First-principles data

Crystal	System	Method	Remark	Initial-state Zn 1s binding-energy shift (relative to its element's mean in the defect-free film) [eV]	Initial-state Zn 1s binding-energy shift (relative to the same atom without the defect) [eV]
amorphous InGaZnO4 (cooled at 270 K/ps)	Zn atom (bonded to 5 O; 3.82 Å from the defect) at interstitial H (charge -1; as H on metal; nearest metals Zn at 1.7 Å, In at 1.8 Å, Ga at 3.0 Å, Zn at 3.0 Å and Ga at 3.5 Å)	r²SCAN	not checked against measurements; a learned potential made the glass; usually not the lowest form at this charge; without the cell's charged background, about 0.2 eV higher per unit of positive charge; with the core hole its sign may differ	-0.36	0.02